{"compound": "Ba6Y2PtRu3O18", "space_group": "P3m1", "method": "r²SCAN", "ab-plane hole mass [m_e]": 6.4}
{"compound": "Li3ZrCl7", "space_group": "Cm", "method": "r²SCAN+rVV10", "m_h* along a [m_e]": 1.7, "effective mass of holes in the b direction [m_e]": 6.7}
{"compound": "triclinic C32H36Al2Cl2CrN2S2", "space_group": "P-1, no. 2", "method": "r²SCAN+rVV10", "effective mass of holes at an angle of 16° to [10−1] [m_e]": 7.6, "effective mass of holes at an angle of 8° to [101] [m_e]": 10, "hole effective mass at 17° from the normal to the ac plane [m_e]": 39}
{"compound": "monoclinic KNbS3", "space_group": "P21/m, no. 11", "method": "r²SCAN+rVV10", "effective mass of holes in the b direction [m_e]": 0.41, "m* of holes at 6° from the a-axis [m_e]": 1.1, "hole eff. mass (6° from ab-plane normal) [m_e]": 3.0}
{"compound": "RaMnO2", "space_group": "P3121", "method": "r²SCAN+U", "ab-plane hole mass [m_e]": 6.9, "hole mass parallel to the c-axis [m_e]": 20}
{"compound": "orthorhombic MgNiGeO4", "space_group": "Imma, no. 74", "method": "r²SCAN+U", "m_h* along a [m_e]": 0.92, "effective mass of holes in the b direction [m_e]": 21}
{"compound": "monoclinic Na3AgHf2Se6", "space_group": "C2/m, no. 12", "method": "r²SCAN", "effective mass of holes at 9° to the bc-plane normal [m_e]": 0.45, "effective mass of holes in the b direction [m_e]": 0.55, "hole eff. mass (9° from c) [m_e]": 1.6}
{"compound": "triclinic PbBe2(BO3)2", "space_group": "P-1, no. 2", "method": "r²SCAN", "effective mass of holes at an angle of 18° to [10−1] [m_e]": 1.4, "effective mass of holes at an angle of 15° to [101] [m_e]": 2.0, "hole effective mass at 15° from the normal to the ac plane [m_e]": 2.3}
{"compound": "rhombohedral RhBO3", "space_group": "R-3c, no. 167", "method": "r²SCAN", "ab-plane hole mass [m_e]": 3.6, "hole mass parallel to the c-axis [m_e]": 2.6}
{"compound": "AgSbCl4", "space_group": "C2/c", "method": "r²SCAN+rVV10", "hole eff. mass (3° from ab-plane normal) [m_e]": 0.35, "effective mass of holes in the b direction [m_e]": 1.3, "m* of holes at 3° from the a-axis [m_e]": 5.1}
{"compound": "triclinic Mn3OF6", "space_group": "P1, no. 1", "method": "r²SCAN+U", "effective mass of holes at an angle of 28° to [101] [m_e]": 5.1, "effective mass of holes at an angle of 24° to [10−1] [m_e]": 13, "hole effective mass at 15° from the normal to the ac plane [m_e]": 16}
{"compound": "SrHg2Br6", "space_group": "C2/m", "method": "r²SCAN+rVV10", "m_h* along a [m_e]": 0.46, "effective mass of holes in the b direction [m_e]": 1.1, "hole effective mass perpendicular to the ab plane [m_e]": 2.1}
{"compound": "C10H16Cl6", "space_group": "C2/c", "method": "r²SCAN+rVV10", "effective mass of holes in the b direction [m_e]": 1.2, "m_h* along a [m_e]": 2.1}
{"compound": "γ-gadolinium trihydride", "method": "r²SCAN", "ab-plane hole mass [m_e]": 0.50, "hole mass parallel to the c-axis [m_e]": 0.37}
{"compound": "K4Au6S5", "space_group": "P-62c", "method": "r²SCAN+rVV10", "ab-plane hole mass [m_e]": 3.8, "hole mass parallel to the c-axis [m_e]": 3.6}
{"compound": "triclinic KAlSi3O8", "space_group": "P-1, no. 2", "method": "r²SCAN", "effective mass of holes at an angle of 5° to [111] [m_e]": 2.5, "effective mass of holes at an angle of 13° to [1−1−1] [m_e]": 16}